First-principles data

[HSE] Cu3SeTe3V (R3m, No. 160): theoretical smallest direct gap = 1.47 eV
[GGA-PBEsol] Cu4PoRbS2 (P4/mmm, No. 123): electrical resistivity of a square nanowire 8 nm wide at 300 K = 38.6 μΩ-cm
[r²SCAN] Li2O3Po (C2/m, No. 12) (remark: without LO-TO splitting): ω_max(Γ) = 517 cm^-1
[HSE] Cu2Sb4Sr3Zn2 (P-3m1, No. 164): theoretical bandgap = 0.00 eV
[r²SCAN] PtSeSn (Pca2_1, No. 29): ion-clamped dielectric constant = 20.48, lowest optical phonon frequency = 82 cm^-1, highest Γ-point phonon frequency including LO–TO splitting = 218 cm^-1, ⟨Z*⟩(Pt) = -2.51 e, maximum refractive index n over all polarization directions = 4.58
[r2SCAN+rVV10] As3Ba3NbSe (Pnma, No. 62): cell volume per atom = 31.8 A^3/atom
[r²SCAN] Co3Ni17P6V3 (R3m, No. 160): charge-current spin polarization Pj (majority spin positive) = 58 %, minimum plasma frequency over all directions = 1.04 eV, max. eigenvalue of the ωp tensor = 1.06 eV, ρλ figure of merit = 50.3 10⁻¹⁶ Ω m², (ρλ)_min (best transport axis) = 48.5 10⁻¹⁶ Ω m², ρλ figure of merit along the least favorable axis = 51.3 10⁻¹⁶ Ω m²
[r2SCAN+rVV10] SiICl (P21/m): net magnetic moment μ = 0.00 μ_B/atom
[r2SCAN+D4] NbSeBr (C2/m): minimum splitting between the top two valence bands near the VBM = 0.07 eV, mh* along the lightest direction = 0.48 m0, highest hole effective mass in any crystal direction = 30.39 m0, vertical energy spacing from the valence band edge to the next band below = 0.24 eV, splitting between the spin-up and spin-down conduction band minima = 0.00 eV, energy separation between the VBM and the opposite-spin valence band edge = 0.00 eV
[HSE] cristobalite-type AsBO4: theoretical smallest direct gap = 7.30 eV
[r²SCAN] LuRh3 (P6_3/mmc, No. 194): E_f = -0.56 eV per atom
[phonons alone in r2SCAN, at 300 K] CsLaHg2Cd2 (P-3m1): r2SCAN electron mean free path at 300 K = 3.9 nm
[r²SCAN] Li3PbPd4 (I4/mmm, No. 139): cell volume per atom = 14.7 A^3/atom
[rev-vdW-DF2] Bi2BrISr2 (P4/nmm, No. 129): ρ = 6.60 g cm⁻³, formation energy ΔEcp relative to the most competing phases = 7 meV/atom, Fermi-level density of states = 0.17 per eV per atom
[PBEsol, at 300 K with vibrations] BBiMgPd6 (P4_2/mmc, No. 131): PBEsol volume at 300 K including vibrational effects = 15.34 A^3/atom
[r2SCAN+D4] GaTeI (Pnnm): ρ = 5.06 g cm⁻³, formation energy ΔEcp relative to the most competing phases = -29 meV/atom [experimental value: GaTeI (phase not stated): density 4.75 g/cm³]
[r²SCAN] GaLi2Pd (F-43m, No. 216): ρ = 5.71 g cm⁻³, formation energy ΔEcp relative to the most competing phases = -22 meV/atom, cohesive energy of the solid = 3.06 eV per atom, Fermi-level density of states = 0.34 per eV per atom
[r²SCAN] L12 Fe3Ga (Pm-3m, No. 221): ρ = 8.16 g cm⁻³, formation energy ΔEcp relative to the most competing phases = -26 meV/atom, cohesive energy of the solid = 4.33 eV per atom, Fermi-level density of states = 0.39 per eV per atom
[r2SCAN+rVV10] AgPbSF (P4/nmm): ρ = 8.16 g cm⁻³, formation energy ΔEcp relative to the most competing phases = 3 meV/atom, cohesive energy of the solid = 3.74 eV per atom
[HSE] F3N3O2Ti4 (P1, No. 1): theoretical smallest direct gap = 3.19 eV
[r²SCAN] BaK2Se4Sn (I-42m, No. 121): cell volume per atom = 31.5 A^3/atom
[r²SCAN] Ca2HfO6Ti (P2_1/c, No. 14): static dielectric constant κ = 49.9
[r²SCAN] AlCr3Si5 (C2, No. 5): root-mean-square band velocity at EF = 2.23 10⁵ m/s
[GGA-PBE] GeIrLa (P-6m2, No. 187): E_f = -0.78 eV per atom